Simulation summary

compound & symmetry & case & method & remark & result \\
\hline
ligand-exchange pathway from IrF$_{6}$ + SiH$_{2}$Cl$_{2}$ to IrHF$_{5}$ + SiHCl$_{2}$F in the gas phase & - & - & ωB97X-D3(BJ) & - & first reactant's reacting Ir–F bond length 1.83 Å; Mayer bond order of the reacting Ir-F bond in the first reactant 0.96; Hirshfeld charge q_Ir in reactant 1 0.87 e; Si–H bond length (reacting bond, second reactant) 1.47 Å; Mayer bond order of the reacting Si-H bond in the second reactant 0.94; Si Hirshfeld charge (reactant 2) 0.35 e \\
beta-trisilicon tetranitride & - & interstitial As atom, defect charge +2, spin moment 1 μ$_{B}$, scattering by free carriers excluded, direction-averaged & PBEsol (partly with r²SCAN force constants) + T-matrix and Boltzmann transport & the same calculation in r2SCAN missed its lab check on dopants that give free carriers; the defect's scattering is probably a little low; leaves out scattering by the defect's spin or reorientation; this method makes the pure crystal's conductivity far too high; a defect's relative effect may be much too large; rough, as an atom is too loosely held to be harmonic & defect concentration n$_{d}$ that lowers κ$_{L}$ by 10% at 300 K 1.2e+19 cm^-3; defect concentration n$_{d}$ that lowers κ$_{L}$ by 50% at 300 K 1.7e+20 cm^-3 \\
bare cubic TaN(100), distorted & - & N atom (bonded to 2 H, and to 2 Ta of the surface) of intact adsorbed NH2, coverage 0.65 per nm² & RPBE ΔSCF on r²SCAN+rVV10 geometries & its lab check passed, but had no case like this; the thin slab distorts; the surface is metastable, as it has a lower form; the slab is probably too thin, so it may be 0.4 eV off & N 1s XPS peak position on a Fermi-referenced binding-energy scale calibrated with one measured line 398.59 eV; XPS chemical shift of N 1s from the substrate component 0.14 eV \\
non-crystalline InGaZnO$_{4}$ & - & O atom (neighbours Ga at 1.81 Å (which has 3 O), Zn at 1.95 Å (4 O), In at 2.05 Å (5 O); 3.09 Å from the defect) at an O vacancy (charge +1; the missing O was bonded to 1 In, 2 Ga and 1 Zn; nearest metals Ga at 1.8 Å, Zn at 2.1 Å, In at 2.3 Å, Ga at 2.3 Å and Ga at 3.4 Å) & LAK on r²SCAN geometries & a learned potential made the glass; it may ionize in a larger cell; this form is never the stable one in HSE06 & atomic s spin population ρ$_{s}$ in the PAW sphere 0.006 electrons; α minus β p-electron population in the atom's PAW sphere 0.044 electrons \\
gas-phase dissociative ionization e⁻ + NEt2 → NEt + C2H5⁺ + 2 e⁻ & - & parent molecule: diethylaminyl radical & ωB97M-V//ωB97X-D3(BJ) & not checked against measurements & thermochemical reaction threshold ΔE(0 K) 11.14 eV \\
gas-phase reaction BiMe2(iPr) → BiMe2 + iPr & - & - & PBE0-D3(BJ) & - & interatomic distance from bismuth to the carbon atom of the leaving ligand in the reactant 2.274 Å; Wiberg-Mayer bond order to the leaving group (total) 0.90; relaxed force constant of the cleaved bond, before cleavage 167 N/m; Bader charge of the leaving ligand in the reactant -0.28 e; electronic dissociation energy to unrelaxed fragments 229 kJ mol⁻¹ \\
tetragonal PbTiO3 & P4mm & N on O's site, on the 2c site with 2 Ti neighbours at a mean 1.97 Å & r²SCAN with HSE06 band edges & the host's gap is unsure; this method missed its lab check & ε(+2/+3) − E$_{v}$ 0.32 eV; E$_{c}$ − ε(+2/+3) 2.74 eV; ε(−1/+2) − E$_{v}$ 0.70 eV; E$_{c}$ − ε(−1/+2) 2.35 eV \\
Al/Ni-terminated NiAl(110) with one Ni atom 4.2 Å below the surface replaced by Cl & - & - & r²SCAN+rVV10 on rescaled rev-vdW-DF2 geometries & the same calculation in rev-vdW-DF2 missed its lab check on pure metals & energy to replace nickel with chlorine, using ferromagnetic solid nickel and gas-phase HCl minus ½ H$_{2}$ as reservoirs 4.65 eV \\
hydrogenated amorphous silicon carbonitride (a-SiCN:H, 39 at.% H, Si$_{36}$N$_{22}$C$_{28}$H$_{54}$ cell) & - & reaction Si-CH3 + HCl → Si-Cl + CH4 of one molecule with one Si-CH3 bond, at one 1.87 Å bond picked for a low transition state and for a low product, with the attacked Si bonded to 2 N and 2 C, and the leaving C to 3 H and 1 Si at angles of 110°, 111° and 113° to the bond & transition-state theory on r²SCAN+rVV10 & not checked against measurements; the glass is a bond-switching model; the highest of 2 saddles; no tunnelling or back reaction & log10 of the frequency factor in s⁻¹ at 900 °C, zero-point term included 13.0 \\
gaseous BuPO3H2⁻ & - & doublet, anion of: butylphosphonic acid & ωB97X-D3(BJ) & more diffuse functions might bind the anion more; the ion is at best metastable & Hirshfeld charge of the CH$_{3}$ group -0.01 e; lowest sum of Hirshfeld atomic charges over one CH$_{2}$ group -0.18 e; most positive stockholder (Hirshfeld) charge on a single CH$_{2}$ moiety -0.03 e; P partial atomic charge (Hirshfeld) 0.30 e; Hirshfeld partial charge of each OH moiety -0.3 e; Hirshfeld charge of the O atom with no attached H -0.46 e \\
tetragonal (P42/nmc) ZrO2 with Dy on 12.5% of the cation sites and compensating vacancies on 3.12% of the O sites & - & stress-free, one quasi-random Zr28Dy4O62 cell & r²SCAN & the same calculation in r2SCAN+rVV10 missed its lab check; a more distorted form of the stress-free polar phase is lower & relative energy (polar Pca2_1 phase = 0) -43.6 meV per formula unit \\
isolated neutral Mg–Os atom pair & - & lowest potential curve found, separated-atom asymptote set to zero & scalar-relativistic ωB97M-V & not checked against measurements & energy relative to the separated atoms at R = 0.6 Å 728.5 eV; energy relative to the separated atoms at R = 0.7 Å 428.4 eV; energy relative to the separated atoms at R = 0.8 Å 265.7 eV \\